Compound, Space group, Functional, Remark, Formation energy referenced to the I41md phases of WSiO4 and TiSiO4 [meV/atom]
TiWSi2O8, Imm2, HISS, doubtful: the cell and its end members may not have kept one structure, -59.38